Simulation summary

Crystal; Functional; Remark; Surface reaction energy ΔE, each adsorbate in its own cell [eV]
splitting of chemisorbed Mo(OH) into a molybdenum adatom and adsorbed OH on Mo(111); RPBE//rev-vdW-DF2; this method puts whole depositions too far uphill; 0.37